Computed values

According to DFT (r2SCAN), Cr₅SiB₂ (I4/mcm) has an E_f of -0.27 eV per atom. According to DFT (r2SCAN), Mn₂As (P4/nmm) has an E_f of -0.37 eV per atom. According to DFT (r2SCAN), TiNb2O6 (P321) has an E_f of -2.92 eV per atom. At the DFT (r2SCAN) level, Ga₄CdCu₁₅ (P4/mmm) shows an E_f of -0.06 eV per atom. According to r2SCANh, Be₁₆Ge₁₅BiAs₃₂ (P4̄) has an E_f of -0.23 eV per atom. According to r2SCAN+rVV10, AuLaTe₂ (Pbcm) has an E_f of -1.21 eV per atom. According to r2SCAN+rVV10, Hg8Zn3NiTe12 (P1) has an E_f of -0.23 eV per atom. According to r2SCAN+rVV10, CdMg₃Se₄ (C2/m) has an E_f of -1.26 eV per atom. According to rev-vdW-DF2, GeSi₁₅F₆₄ (P4̄3m) has an E_f of -3.14 eV per atom. According to r2SCAN+D4, ZrNCl (R-3m) has an E_f of -2.19 eV per atom. According to DFT (r2SCAN), AlNi₄Ce (Cmmm) has an E_f of -0.46 eV per atom. According to DFT (r2SCAN), Ti₄YLa₃O₁₄ (R3̄m) has an E_f of -3.59 eV per atom. According to DFT (r2SCAN), Ga₃Pt₉B₄ (P6̄2c) has an E_f of -0.44 eV per atom. At the r2SCAN+rVV10 level, IrScSb (F4̄3m) shows an E_f of -0.95 eV per atom. At the DFT (r2SCAN) level, MgZnSn2As2P2 (C2) shows an E_f of -0.33 eV per atom. At the DFT (r2SCAN) level, AlCu₉Sr₂ (Cmmm) shows an E_f of -0.09 eV per atom. According to DFT (r2SCAN), NbNaO₃ (Pnma) has an E_f of -2.58 eV per atom. Measurements on NbNaO3 (rhombic, Pbcm) find a formation enthalpy of -1325 kJ/mol (298 K). According to DFT (r2SCAN), cubic Mg₂Ge has an E_f of -0.35 eV per atom. Measurements on Mg2Ge (Fm-3m) find a formation enthalpy of -115 kJ/mol. At the r2SCAN+U level, V₃Mn₂AgCa₂O₁₂ (I4₁/acd) shows an E_f of -2.50 eV per atom. At the DFT (r2SCAN) level, Cs3K7Au2 (Cmmm) shows an E_f of -0.07 eV per atom. According to r2SCAN+rVV10, Ca3Cu6Sn5 (Immm) has an E_f of -0.35 eV per atom. At the DFT (r2SCAN) level, Ti₂ScN₂ (Immm) shows an E_f of -1.70 eV per atom. According to DFT (r2SCAN), hexagonal TiBaO₃ (P6₃/mmc) has an E_f of -3.40 eV per atom. In the lab, TiBaO3 (P4mm) shows a formation enthalpy of -1659.8 kJ/mol (298 K). According to r2SCAN+rVV10, Hg8Cd7TaTe8S8 (P1) has an E_f of -0.32 eV per atom.